Task: estimate the r2SCAN + T-matrix and Boltzmann transport result for Cd_Si in 4H-silicon carbide (4H structure, defect on Si_h with net charge +1 and 3 unpaired electrons, carrier scattering not included, 1e20 defects per cm³) (remark: this method missed its lab check on dopants that give free carriers; the defect's scattering is probably a little low; leaves out scattering by the defect's spin or reorientation).
Answer: lattice thermal conductivity at 300 K (perpendicular to c) 162 W/(m K) and lattice thermal conductivity at 300 K (along c) 143 W/(m K)